amorphous In-Zn-O with In:Zn = 1:2, Zn atom (bonded to 4 O; 3.21 Å from the defect) at interstitial H (charge -1; as a hydroxyl; nearest metals Zn at 2.5 Å, In at 2.8 Å, Zn at 2.9 Å, Zn at 3.1 Å and In at 3.1 Å) by LAK on r2SCAN geometries (remark: such values missed their lab check; a learned potential made the glass; it may ionize in a larger cell; metals trap two of the electrons, and in HSE06 such forms are almost never as stable as charge +1) → ⁶⁷Zn quadrupole coupling C_Q (eQV_zz/h) -24.0 MHz
amorphous In-Zn oxide (In:Zn = 1:3), Zn atom (bonded to 4 O at 1.92 to 1.99 Å) (the higher in coupling of 2 such), defect-free, quenched sample 6 by r2SCAN meta-GGA (remark: such values missed their lab check; a learned potential made the glass) → ⁶⁷Zn quadrupole coupling C_Q (eQV_zz/h) 19.4 MHz, electric field gradient asymmetry parameter 0.10
amorphous Ga-Zn-O with Ga:Zn = 1:2, Zn atom (bonded to 4 O; 3.84 Å from the defect) (the higher in coupling of 2 such) at an O vacancy (charge 0; the missing O was bonded to 4 Zn; nearest metals Zn at 1.5 Å, Zn at 1.6 Å, Zn at 1.9 Å, Zn at 2.2 Å and Zn at 3.1 Å) by HSE06 on r2SCAN geometries (remark: such values missed their lab check; a learned potential made the glass) → ⁶⁷Zn quadrupole coupling C_Q (eQV_zz/h) 29.6 MHz
amorphous Ga-Zn oxide (Ga:Zn = 1:1), Zn atom (with a share of the trapped electrons; neighbours O at 2.00, 2.03 and 2.03 Å; nearest metal Ga at 2.36 Å; 2.88 Å from the defect) at interstitial H (charge -1; as a hydroxyl; nearest metals Ga at 2.5 Å, Ga at 2.6 Å, Zn at 2.6 Å, Zn at 2.9 Å and Zn at 3.4 Å) by LAK on r2SCAN geometries (remark: such values missed their lab check; a learned potential made the glass; metals trap two of the electrons; includes a lasting rearrangement of the glass) → ⁶⁷Zn quadrupole coupling C_Q (eQV_zz/h) -17.0 MHz, electric field gradient asymmetry parameter 0.23
amorphous Ga-Zn-O with Ga:Zn = 1:5, Zn atom (bonded to 4 O; to 5 O without the defect; 2.35 Å from the defect) at an O vacancy (charge 0; the missing O was bonded to 4 Zn; nearest metals Zn at 1.6 Å, Zn at 1.7 Å, Zn at 1.9 Å, Zn at 2.4 Å and Zn at 3.1 Å) by r2SCAN meta-GGA (remark: such values missed their lab check; a learned potential made the glass) → ⁶⁷Zn quadrupole coupling C_Q (eQV_zz/h) 18.5 MHz, electric field gradient asymmetry parameter 0.13
amorphous Ga-Zn-O with Ga:Zn = 2:1, Zn atom (bonded to 4 O; 3.37 Å from the defect) at an O vacancy with two H 3.4 and 5.8 Å away (charge +2; as one H on metal and a hydroxyl; the missing O was bonded to 2 Ga and 1 Zn; the metals nearest to the vacant site are Ga at 1.7 Å, Ga at 2.0 Å, Zn at 2.2 Å, Ga at 3.3 Å and Zn at 3.4 Å) by HSE06 on r2SCAN geometries (remark: such values missed their lab check; a learned potential made the glass; includes a lasting rearrangement of the glass) → ⁶⁷Zn quadrupole coupling C_Q (eQV_zz/h) -25.4 MHz
amorphous In-Zn-O with In:Zn = 1:5, Zn atom (bonded to 4 O; 2.41 Å from the defect) at interstitial H (charge +1; as a hydroxyl; nearest metals Zn at 2.4 Å, Zn at 2.4 Å, Zn at 2.5 Å, Zn at 2.6 Å and Zn at 2.7 Å) by HSE06 on r2SCAN geometries (remark: such values missed their lab check; a learned potential made the glass; includes a lasting rearrangement of the glass; the sign means little, as η is near 1) → ⁶⁷Zn quadrupole coupling C_Q (eQV_zz/h) -26.6 MHz
amorphous In-Ga-Zn-O (In:Ga:Zn = 2:1:3), Zn atom (bonded to 4 O; to 5 O without the defect; 2.28 Å from the defect) at an O vacancy holding two H (charge +2; as one H on metal and a hydroxyl; the missing O was bonded to 3 In and 1 Zn; nearest metals In at 2.0 Å, Zn at 2.3 Å, In at 2.4 Å, In at 2.8 Å and Zn at 2.8 Å) by HSE06 on r2SCAN geometries (remark: such values missed their lab check; a learned potential made the glass) → ⁶⁷Zn quadrupole coupling C_Q (eQV_zz/h) -20.7 MHz